SiC, Sb_i diffusion, 3C, 3+ charge state / DFT (r2SCAN) (remark: r2SCAN's barrier changed by -0.59 eV from the smaller supercell to the larger, so it may not be converged in the cell's size; In r2SCAN a form with the displaced host atom further from the guest, or the host further rearranged, lies up to 0.5 eV below the lowest compact form; this method missed its lab check) / 3D migration barrier 3.45 eV